Calculated properties

crystal  space group  case  method  DOS within ~0.4 eV of EF [states/eV per atom]  spin polarization near EF [%]  largest on-site spin moment [μ_B]
trigonal Ti3CrAl2C2 (titanium chromium aluminum carbide)  P3m1  neutral Ti monovacancy (site 1 of 3), supercell size: 32 atoms  HSEsol  0.311  -4.02  1.985